[HSE06 on r2SCAN geometries] amorphous phase of In-Ga-Zn-O with 4:1:1 cation stoichiometry, In atom (bonded to 5 O; to 6 O without the defect; 2.33 Å from the defect) at an O vacancy (charge +2; the missing O was bonded to 3 In and 1 Ga; nearest metals In at 2.2 Å, In at 2.3 Å, In at 2.4 Å, Ga at 2.4 Å and In at 3.1 Å) (remark: such values missed their lab check, which had only other elements; a learned potential made the glass; the sign means little, as η is near 1): nuclear quadrupole interaction constant C_Q(¹¹⁵In) = 127 MHz
[DFT (LDA)] wurtzite Al₀.₆₇Sc₀.₃₃N doped with 8.33% La on the cation sites, (0001) film at 0% biaxial strain, one quasi-random Al28Sc16La4N48 cell (remark: the same calculation in r2SCAN+rVV10 missed its lab check): high-frequency relative permittivity ε_∞ perpendicular to c = 5.96, ε_∞,∥ = 6.11
[r2SCAN + T-matrix and Boltzmann transport] ZnInGaO₄ [R3m, rhombohedral], zinc-site boron, ordered model, charge +1, no free-carrier scattering, 1e20 defects/cm³, averaged over directions (remark: this method missed its lab check on dopants that give free carriers; the defect's scattering is probably a little low; the real, disordered material conducts heat much less well; probably a little high, from the phonon mesh): relative decrease in lattice thermal conductivity κ_L at room temperature = 20 %, thermal resistivity increment ΔW (300 K) = 10 m K/kW
[DFT (r2SCAN)] interstitial Ti in amorphous Ru₈₀P₂₀, relaxed from the largest voids, mean over sites (remark: not checked against measurements; a learned potential made the glass): E_sol (ref. bulk Ti) = -1.12 eV
[B3LYP-D4/C-PCM] second intermediate in the aqueous cleavage of the Ge-Cl bond of Ge(OH)3-Cl by OH⁻, 3 further explicit waters, etchant at 1 mol/L, associative path; at this point: adduct: Ge–Cl distance to the leaving group = 2.366 Å
[DFT-PBEsol] Fe [Im3̄m, cubic], in shear on (110) along [1-11], other stresses relaxed: min. Fe-Fe distance at max. stress (neighbors defined at zero strain) = 2.38 Å, maximum Fe-Fe distance at maximum stress among pairs that are neighbors at zero strain = 3.07 Å
[ωB97X-D3(BJ)] gaseous W(CO)(NO)⁺, triplet, cation of: carbonyl(nitrosyl)tungsten (remark: a ground state's spin is unsure): zero-point energy = 0.434 eV, harmonic wavenumber of the lowest-frequency vibration = 94 1/cm, highest ν_harm = 2228 1/cm
[HSE06 (partly with r2SCAN force constants) + T-matrix and Boltzmann transport] monoclinic HfO₂, hydrogen interstitial defect, charge +1, no free-carrier scattering, 1e20 defects/cm³, averaged over directions (remark: the same calculation in r2SCAN missed its lab check on dopants that give free carriers; the defect's scattering is probably a little low; the host's anharmonic force constants fit less well than usual): lattice thermal conductivity (T = 300 K, boundary mean free path Λ_b = 20 nm) = 5.17 W/m·K, lattice thermal conductivity (T = 300 K, boundary mean free path Λ_b = 100 nm) = 8.03 W/m·K, lattice thermal conductivity (T = 300 K, boundary mean free path Λ_b = 1000 nm) = 11.2 W/m·K
[ωB97M-V//ωB97X-D3(BJ)] the gas-phase dissociation Ni(EtCp)F⁻ → NiF⁻ + EtCp (remark: not checked against measurements; the double hybrid and the other functionals disagree; a ground state's spin is unsure; an electronic state is unsure): fragmentation energy at 0 K = 3.28 eV
[HSE06 on r2SCAN+rVV10 geometries] unsupported (001) nanosheet comprising 3 cationic layers of t-ZrO₂ (P42/nmc), indexed on a 3.6 × 3.6 × 5.2 Å cell, bare (remark: this method missed its lab check; the k-mesh can miss a band edge): IP (bulk VBM, average of both sides) = 8.64 eV
[DLPNO-CCSD(T)/CBS//B3LYP-D4 plus ωB97M-V/SMD solvation] aqueous Si-O scission with HF as the etching species (Si(OSiH₃)₂(OH)-OSiH₃ cluster for SiO₂), 3 further explicit waters, etchant at 1 mol/L, associative path (remark: this method missed its lab check; the change with temperature is unreliable): log10 of the Eyring rate constant per bond (s⁻¹) at 80 °C and 1 M etchant = 0.4
[r2SCAN + Boltzmann transport with a constant relaxation time] LuRu₃B₂ [P6/mmm, hexagonal], r2SCAN structure (remark: this method missed its lab check on Hall coefficients for a constant mean free path): ordinary low-field Hall coefficient R_H for B ∥ a at 295 K (negative for electrons) = 1.77 ×10⁻¹⁰ m³/C, low-field ordinary R_H (295 K, H ∥ c) = 2.99 ×10⁻¹⁰ m³/C, ordinary ⟨R_H⟩ (295 K, B → 0, orientation average) = 2.18 ×10⁻¹⁰ m³/C
[rev-vdW-DF2] hydroxylated α-Al2O3(0001), with 15.3 bridging OH per nm², band of the O-H stretch of OH bonded to two Al (the higher in wavenumber of 2 such; 3 modes per cell) at the reacting site before the step O-H* + SiMe3Cl → O-SiMe3* + HCl, 1.4 nm² cell (remark: not checked against measurements): infrared intensity I_⊥ (per cell, field perpendicular to the surface plane) = 30 km/mol
[DD-PBE0 on HSE06 geometries] Si2N2O [Cmc21], F on O's site next to a vacancy of Si, charge -2, spin 1/2, about C1 symmetry, nucleus: N with 2 Si at 1.68 Å, with the most spin: ¹⁴N Fermi contact hyperfine constant = 54.5 MHz, ¹⁴N dipolar HFCC A_dip (A∥ = A_iso + 2A_dip) = 37.7 MHz, ¹⁴N quadrupole coupling constant e²qQ/h = 5.34 MHz, Voronoi atomic spin population ρ = 0.809 electrons
[r2SCAN-D4//ωB97X-D3(BJ)] gas-phase dissociative ionization e⁻ + SnCl3(OMe) → SnCl2(OMe) + Cl⁺ + 2 e⁻ (remark: not checked against measurements): thermochemical threshold E_th(0 K) = 16.50 eV
[optB88-vdW//rev-vdW-DF2] reaction TiCp2* → Ti(Cp)* + (Cp)* on Al-terminated Al3Ti(110) (remark: the same calculation in rev-vdW-DF2 missed its lab check; a bond is so stretched that an adsorbate may be little more than its pieces): activation barrier relative to the adsorbed reactant = 0.08 eV